First-principles data

Compound & Space group & Theory & Remark & Heat of formation [eV atom⁻¹] \\
\hline
Ti2FeCo & P4/mmm & DFT-LDA & doubtful: it includes the strain energy of another functional's geometry & -0.5 \\
TaNiGa & F-43m & RPA@r²SCAN & - & -0.3 \\